{"formula": "SrSnSe2", "sg": "R-3m", "xc": "r2SCAN", "lowest zone-centre optic mode frequency (negative when imaginary) [1/cm]": 38.37}
{"formula": "cubic VRuP", "sg": "F-43m", "case": "in the VRuAs lattice", "xc": "r2SCAN", "lowest zone-centre optic mode frequency (negative when imaginary) [1/cm]": 218.6, "mean electronic dielectric constant ε_∞": 24.91, "static refractive index n(0) averaged over directions": 4.992, "birefringence Δn (n_e − n_o)": 0.000}